DFT results

crystal	case	method	remark	hafnium-177 hyperfine interaction tensor eigenvalue closest to zero [MHz]	principal component of A(¹⁷⁷Hf) with the second-largest magnitude [MHz]	largest-magnitude principal value of the ¹⁷⁷Hf hyperfine tensor [MHz]
ferroelectric orthorhombic hafnium dioxide	substitutional Al impurity at the Hf site complexed with a substitutional N impurity at the O site, charge -1, spin 1/2, on the O site with 3 Hf at a mean 2.10 Å, about C1 symmetry, nucleus: Hf with 6 O at 2.02 to 2.31 Å and 1 N at 2.22 Å, 2.22 Å from the atom with the most spin, mean of 2 alike	DFT-HSE06	the electron may be partly the host's own; the isotropic part lacks core polarization	-18.8	-20.0	-21.3